Formula; Space group; System; Functional; Remark; Result
(10-10) surface of GaN with one NH₂ group on each outermost gallium atom and one hydrogen atom on each outermost nitrogen atom; -; reaction NH2* + H2O2 → OOH* + NH3 (surface group's replacement), cell area 0.99 nm²; RPBE//r2SCAN+rVV10; "not checked against measurements; includes a rearrangement after desorption"; E_des of the gas-phase product -1.21 eV
reaction CoH(PF3)4(g) + 1/2 H2O2(g) → Co(s) + 4 PF3(g) + H2O(g); -; -; optB88-vdW//rev-vdW-DF2; this method missed its lab check, putting depositions too far uphill; "reaction energy (electronic) 0.34 eV; thermodynamic driving force as ΔG of reaction at 200 °C, each gas at 1 bar -2.55 eV; thermodynamic driving force as ΔG of reaction at 300 °C, each gas at 1 bar -3.11 eV; thermodynamic driving force as ΔG of reaction at 400 °C, each gas at 1 bar -3.65 eV"
reaction Si2H6* → 2 SiH3* on Si-terminated tetragonal MoSi2(112) precovered with 4.0 N(CH3)2 per nm²; -; supercell area of 1.24 nm²; harmonic transition-state theory on rev-vdW-DF2; "this method missed its lab check on clean surfaces' barriers; an adsorbed state may be short-lived; the barrier may be too high, as the path starts above the reactants' lowest state"; lg(k_rev/s⁻¹) at 300 °C, site-normalised, unit coverages -2.7
cubic Y₂O₃; #206; substitutional iron impurity at the yttrium site (Fe_Y), Y site, CN = 6 (O), d_avg = 2.28 Å, M = 5 μB (q = 0), 4 μB (q = -1); r2SCAN + one-dimensional multiphonon theory with HSE06 coupling; such values missed their lab check badly, and real capture can be far faster; electron-capture cross section of the 0 charge state at 300 K, direct multiphonon process 1.2e-16 cm²
the aqueous oxidation of the Si-Si bond of SiH-Si at a corner of a ten-atom cage cut from silicon and capped with H, as on a (111) face (a cluster model of silicon) by H2O2 with HF; -; 3 further explicit waters, etchant at 1 mol/L, its parts already together, one-step oxidation; ωB97M-V/SMD//B3LYP-D4; this method missed its lab check; "Δ‡G at 25 °C (greatest increase from the reactants or any preceding local minimum) 133.1 kJ mol⁻¹; log10 of the Eyring rate constant per bond (s⁻¹) at 25 °C and 1 M preassociated etchant -10.5"
rearranged a-Si₃N₄ slab with NH₂ and NH species; -; one impact of a neutral 5 eV Cl atom, incident along the normal, aimed at a point 0.1 Å from the highest Si atom, on a line that passes 0.60 Å from H 0.7 Å above the top and 0.66 Å from N at the top, slab at 0 K; r2SCAN molecular dynamics; "the total energy wasn't well conserved; one trajectory, not a mean; a learned potential made the glass"; "end-of-run kinetic energy of the non-escaping atoms at t = 309 fs 2.47 eV; potential energy change at the end of the simulation (309 fs) 0.80 eV; cumulative energy removed by heat-bath damping at the end of the run (t = 309 fs) 1.85 eV"
wurtzite AlN; P63mc; Au on Al's site, charge -1, spin 1/2, about C3v symmetry, nucleus: Au with 4 N at 2.15 to 2.20 Å, part of the defect and with the most spin; HSE06; -; "integrated spin magnetization in the atom's Voronoi volume 0.396 electrons; atomic s spin population ρ_s (PAW sphere) -0.009 electrons; net p-electron spin within the atom's projector augmented-wave sphere 0.038 electrons; d-projected spin magnetization within the atom's PAW sphere 0.346 electrons"
SiH₃Cl(ads) → SiH₂Cl(ads) + H(ads) on NbSi₂(10-12) (Si termination, Si precoverage 13.7 nm⁻²); -; supercell area of 1.53 nm²; optB88-vdW//rev-vdW-DF2; "not checked against measurements; the surface itself rearranges; the layer has a lower arrangement that the search missed"; reaction energy for separately adsorbed reactants and products -0.95 eV
monoclinic HfO₂; #14; substitutional chromium impurity at the hafnium site (Cr_Hf), 1 × 10^20 defects per cm^3, each with charge -1 and 3 unpaired electrons, no scattering by free carriers, mean over crystal directions; PBEsol (partly with r2SCAN force constants) + T-matrix and Boltzmann transport; "the same calculation in r2SCAN missed its lab check on dopants that give free carriers; the defect's scattering is probably a little low; leaves out scattering by the defect's spin or reorientation; the host's anharmonic force constants fit less well than usual"; "lattice thermal conductivity κ_L at 200 K 18.5 W/(m K); lattice thermal conductivity κ_L at 400 K 8.85 W/(m K); lattice thermal conductivity κ_L at 600 K 6.03 W/(m K)"
the aqueous oxidation of the Ge-H bond of GeH(SiH3)2-H (a cluster model of SiGe) by H2O2 with HCl; -; 3 further explicit waters, etchant at 1 mol/L, its parts already together, one-step oxidation; ωB97M-V/SMD//B3LYP-D4; this method missed its lab check; "Gibbs energy change ΔG for forming the prereaction complex from the separated reactants at 25 °C 28.8 kJ mol⁻¹; free-energy barrier from the separated reactants for formation of the Ge–O and H–O bonds with cleavage of the Ge–H and O–O bonds at 25 °C 129.6 kJ mol⁻¹; Gibbs energy ΔG of the post-reactive complex relative to the reactants at infinite separation (25 °C) -366.4 kJ mol⁻¹"
H-terminated Ge(100)-(2×1), one H per dimer atom, after substituting F for 3.1 H per nm²; -; reaction H(surface) + 1/2 F2(g) → F(surface) + 1/2 H2(g), 1.28 nm² supercell; rev-vdW-DF2//r2SCAN+rVV10; r2SCAN+rVV10 missed its lab check on metals; average ΔE of reaction over the coverage range from zero to the present coverage -3.08 eV
Co(CH₂CHCH₂)(CO)₃(ads) → Co(CH₂CHCH₂)(CO)₂(ads) + CO(ads) on CoSi₂(111) (Si termination, I precoverage 6.1 nm⁻²); -; supercell area of 1.49 nm²; rev-vdW-DF2; "this method missed its lab check on clean surfaces' barriers; the barrier may be far too high, as the path may not begin at the reactant's lowest pose; the layer rearranges into a higher form than its reference, and a lower one may exist; the search may have missed a lower arrangement of the layer; no saddle was found on the path; it binds differently on the clean surface"; ΔE_max of the proposed path (covered − clean surface, gas-phase reference) 0.72 eV